At the LC-ωPBE-D3(BJ)/SMD//B3LYP-D4 level, the cleavage of the Ge–Si bond by aqueous HF₂⁻ in the Ge(SiH₃)F₂-SiH₃ cluster model of SiGe (3 added explicit waters, c(etchant) = 1 mol/L, along the associative path) (remark: this method missed its lab check) shows a Gibbs free energy change for forming the third intermediate (adduct) from the isolated reactants at 25 °C of 81.7 kJ/mol, a ΔG(TS4) vs. separated reactants (Ge–Si cleavage, 25 °C) of 161.8 kJ/mol, a Gibbs energy of the fourth intermediate relative to the separated reactants (with the bond broken and a new group on the center, 25 °C) of 148.7 kJ/mol and a ΔGPC relative to isolated reactants (T = 25 °C) of -21.2 kJ/mol. According to ωB97M-V/C-PCM//B3LYP-D4, Si(OH)F₂-OSiH₃ + NH₄⁺/F⁻ (aqueous Si–O cleavage, SiO₂ cluster model) (explicit solvation by 3 extra waters, 1 molar etchant in preassociated form, associative channel) (remark: this method missed its lab check) has a Gibbs free energy change for forming the third intermediate (adduct) from the isolated reactants at 25 °C of 24.8 kJ/mol and a ΔGPC relative to isolated reactants (T = 25 °C) of -7.1 kJ/mol. At the ωB97M-V/C-PCM//B3LYP-D4 level, the aqueous cleavage of the Si-N bond of Si(NH2)2-NH in the ring Si(NH2)2NH(SiH2NH)2 (a cluster model of silicon nitride) by acid hydrolysis with H3O⁺ (3 further explicit waters, etchant at 1 mol/L, associative path) (remark: this method missed its lab check) shows a Gibbs free energy change for forming the third intermediate (adduct) from the isolated reactants at 25 °C of -55.4 kJ/mol, a G_rel of the 4th intermediate (adduct, 25 °C, separated reactants as reference) of 12.4 kJ/mol, a G_rel of the 5th intermediate (adduct, T = 25 °C, referenced to separated reactants) of -2.0 kJ/mol, a Gibbs energy ΔG of transition state 6 (silicon–nitrogen bond cleavage) at 25 °C referenced to the reactants at infinite separation of -1.9 kJ/mol and a ΔGPC relative to isolated reactants (T = 25 °C) of -112.7 kJ/mol. According to LC-ωPBE-D3(BJ)/SMD//B3LYP-D4, the breaking of the Si-N bond by F⁻(aq) in silicon nitride modeled as the cluster Si(NHSiH₃)F₂-NHSiH₃ (3 added explicit waters, c(etchant) = 1 mol/L, along the associative path) (remark: this method missed its lab check) has a Gibbs free energy change for forming the third intermediate (adduct) from the isolated reactants at 25 °C of 10.8 kJ/mol, a ΔG(TS4) vs. separated reactants (Si–N cleavage, 25 °C) of 20.5 kJ/mol and a ΔGPC relative to isolated reactants (T = 25 °C) of -22.8 kJ/mol. According to ωB97M-V/SMD//B3LYP-D4, the aqueous cleavage of the Si-O bond of SiF3-OSi(OH)3 (a cluster model of SiO2) by water (helped by NH4⁺) (3 added explicit waters, c(etchant) = 1 mol/L, along the associative path) (remark: this method missed its lab check) has a Gibbs free energy change for forming the third intermediate (adduct) from the isolated reactants at 25 °C of 30.6 kJ/mol, a ΔG(TS4) vs. separated reactants (Si–O cleavage, 25 °C) of 39.5 kJ/mol and a ΔGPC relative to isolated reactants (T = 25 °C) of 31.4 kJ/mol. According to LC-ωPBE-D3(BJ)/SMD//B3LYP-D4, Si–O bond cleavage in the silicon oxynitride cluster model Si(NH₂)(OH)₂-OSiH₃ by HF in aqueous solution (3 added explicit waters, c(etchant) = 1 mol/L, along the associative path) (remark: this method missed its lab check) has a Gibbs free energy change for forming the third intermediate (adduct) from the isolated reactants at 25 °C of 18.9 kJ/mol, a ΔG(TS4) vs. separated reactants (Si–O cleavage, 25 °C) of 24.0 kJ/mol and a ΔGPC relative to isolated reactants (T = 25 °C) of -29.1 kJ/mol. At the LC-ωPBE-D3(BJ)/SMD//B3LYP-D4 level, Si-O bond breaking by F⁻(aq) in SiO₂ modeled as a Si(OSiH₃)₂F-OSiH₃ cluster (3 added explicit waters, c(etchant) = 1 mol/L, along the associative path) (remark: this method missed its lab check) shows a Gibbs free energy change for forming the third intermediate (adduct) from the isolated reactants at 25 °C of 64.9 kJ/mol, a ΔG(TS4) vs. separated reactants (Si–O cleavage, 25 °C) of 68.5 kJ/mol and a ΔGPC relative to isolated reactants (T = 25 °C) of 23.9 kJ/mol. At the ωB97M-V/SMD//B3LYP-D4 level, aqueous-phase Ge–N bond scission by F⁻ in the model cluster Ge(OH)₃-NH₂ for the oxidised surface of germanium nitride (3 added explicit waters, c(etchant) = 1 mol/L, along the associative path) (remark: this method missed its lab check) shows a Gibbs free energy change for forming the third intermediate (adduct) from the isolated reactants at 25 °C of 21.8 kJ/mol, a ΔG(TS4) vs. separated reactants (Ge–N cleavage, 25 °C) of 36.5 kJ/mol and a ΔGPC relative to isolated reactants (T = 25 °C) of -10.0 kJ/mol. At the ωB97M-V/C-PCM//B3LYP-D4 level, the breaking of the Si-N bond by OH⁻(aq) in SiN_x modeled as the cluster Si(OH)₃-NH₂ (3 added explicit waters, c(etchant) = 1 mol/L, along the associative path) (remark: this method missed its lab check) shows a Gibbs free energy change for forming the third intermediate (adduct) from the isolated reactants at 25 °C of -4.4 kJ/mol, a ΔG(TS4) vs. separated reactants (Si–N cleavage, 25 °C) of -5.4 kJ/mol and a ΔGPC relative to isolated reactants (T = 25 °C) of -53.0 kJ/mol. At the LC-ωPBE-D3(BJ)/SMD//B3LYP-D4 level, the two-HF pathway for Si–N cleavage of the silicon nitride model cluster SiF₃-N(SiH₃)₂ in water (explicit solvation by 3 extra waters, 1 molar etchant in preassociated form, associative channel) (remark: this method missed its lab check) shows a Gibbs free energy change for forming the third intermediate (adduct) from the isolated reactants at 25 °C of -22.5 kJ/mol, a Gibbs energy of the fourth transition state relative to the separated reactants (Si-N breaks and 2 H transfers, 25 °C) of 5.3 kJ/mol and a ΔGPC relative to isolated reactants (T = 25 °C) of -52.6 kJ/mol. According to PBE0-D3(BJ)/SMD//B3LYP-D4, the aqueous cleavage of the Si-N bond of SiH(NH2)2-NHSiH3 (a cluster model of hydrogen-rich nitride or polysilazane) by H3PO4 (3 further explicit waters, etchant at 1 mol/L, associative path) (remark: this method missed its lab check) has a Gibbs free energy change for forming the third intermediate (adduct) from the isolated reactants at 25 °C of -48.9 kJ/mol, a G_rel of the 4th intermediate (adduct, 25 °C, separated reactants as reference) of -81.8 kJ/mol, a G(TS5, Si–N cleavage) − G(separated reactants) at 25 °C of -60.7 kJ/mol and a ΔGPC relative to isolated reactants (T = 25 °C) of -98.4 kJ/mol. According to r2SCAN-D4/SMD//B3LYP-D4, the Al–O scission reaction between H₃PO₄ and a water-solvated aluminum silicate cluster (Al(OH)₂(H₂O)-OSi(OH)₃) (microsolvated by 3 extra waters, 1 mol/L etchant, metal binds the entering ligand first) (remark: this method missed its lab check; includes the metal's uptake of water; the metal may hold too few waters; forms with a further bridge, which can be much lower, were left out) has a third-intermediate free energy relative to infinitely separated reactants (non-water ligand added to the metal, bond still intact, T = 25 °C) of -27.0 kJ/mol, a ΔG(TS4) vs. separated reactants (Al–O cleavage, 25 °C) of -16.2 kJ/mol and a ΔGPC relative to isolated reactants (T = 25 °C) of -38.6 kJ/mol.